Computed values

InGa3Se4 in P3m1 | HSE06@PBE | theoretical smallest direct gap: 1.232 eV
Ca2HfCrO6 in Pm | PBE+U | lattice constant a: 4.200 Å | lattice constant b: 3.996 Å | lattice constant c: 7.697 Å | β of the conventional cell: 90.30 °
TaNbO5 in Pmm2, biaxial ε_∥ = +2%, (100) plane | SevenNet-0 (machine-learned potential) | energy relative to the unstrained cell: 8.560 meV/atom | mean in-plane stress, positive in tension: 4.513 GPa
RuCoNiSi6 in P3m1 | optB86b-vdW | density of states within about 0.2 eV of the Fermi level: 0.373 states/eV per atom